First-principles data

Fm-3m Al(110) on Fd-3m La2Zr2O7(110) / r2SCAN+rVV10 with HSE06 band edges (remark: this method failed a lab check: a barrier's change between two metals on one substrate) / n-type Schottky barrier height: 1.07 eV / p-type Schottky barrier height: 4.47 eV
Cmcm TlI(001) on F-43m AlP(110) / r2SCAN+rVV10 / work of separation (WoS): 0.61 J m-2 / smallest cross-interface atomic separation: 2.66 Å / potential step due to the interface dipole: -0.97 eV
AuTa on amorphous ZrO2 / DFT (r2SCAN) (remark: a learned potential made the glass) / work function Φ of the detached electrode: 4.291 eV / unrelaxed interfacial separation energy per unit area: 1.823 J m-2
P4/mbm Nb3B2(100) on R-3m Ba3Nb2O8(01-12) / r2SCAN+rVV10 / smallest cross-interface atomic separation: 2.02 Å / potential step due to the interface dipole: 1.66 eV
Sn on amorphous HfO2 / r2SCAN with HSE06 band edges (remark: a learned potential made the glass; doubtful) / p-type Schottky barrier height: 3.672 eV
ZrSe2/WTe2 bilayer / r2SCAN+rVV10 (remark: unreliable, as it has next to no gap) / interlayer adhesion energy: 16.06 meV Å⁻² / vdW gap width: 3.61 Å / interface dipole barrier: 0.232 eV
Sc in place of Al or Ga at the interface of AlN on GaN(0001), 2.85×10¹⁴ per cm² / hybrid DFT (HSE06) / energy difference ΔE (Ga site in the bulk-like region of GaN minus main interfacial site): 0.09 eV / energy of the impurity replacing Ga in the third atomic layer of GaN with respect to the main interface site: 0.09 eV / energy at the Al site in the second atomic layer of AlN relative to the main interface site: 0.00 eV / energy difference ΔE (Al site in the bulk-like region of AlN minus main interfacial site): -0.04 eV
amorphous Si0.6La0.4O1.8 on InGaAs2 / dielectric-dependent PBE0 (remark: a learned potential made the glass; this method failed its lab check) / calculated E_g of the dielectric: 7.354 eV
cubic HfO2 (110)/chalcopyrite CuAlTe2 (110) junction / r2SCAN+rVV10 / work of separation (WoS): 1.20 J m-2 / smallest cross-interface atomic separation: 1.70 Å / potential step due to the interface dipole: -2.31 eV
Co (0001) in contact with tetragonal zirconia-structured HfO2 (101) / r2SCAN+rVV10 with HSE06 band edges / n-type Schottky barrier height: 2.65 eV
interface between NiSi(101) and Si(111) / DFT (r2SCAN) (remark: an idealized interface; this method failed its lab check) / n-type SBH: 0.39 eV / valence-band Schottky barrier: 0.39 eV
trigonal BiPO4 (0001)/rhombohedral RbLuSe2 (0001) junction / r2SCAN+rVV10 / work of separation (WoS): 0.55 J m-2 / smallest cross-interface atomic separation: 2.75 Å / potential step due to the interface dipole: 3.79 eV
GaP (100) covered by Ru / DFT (r2SCAN) / energy per unit interface area: 1.17 J m-2
ZrNCl on Mo0.25W0.75Te2 / r2SCAN+rVV10 with HSE06 band edges (remark: unreliable, as it has next to no gap; this method failed a lab check: barrier for holes) / valence band discontinuity ΔE_v (positive if higher in Mo0.25W0.75Te2): 2.643 eV
Mo3Ga on ZnO(10-10) / r2SCAN with HSE06 band edges (remark: this method failed its lab check) / n-type Schottky barrier height: -0.02 eV / p-type Schottky barrier height: 2.52 eV
cubic HfRu (100)/δ-Ni2Si (100) junction / r2SCAN+rVV10 / work of separation (WoS): 4.93 J m-2 / smallest cross-interface atomic separation: 2.50 Å / contact potential across the interface: -0.17 eV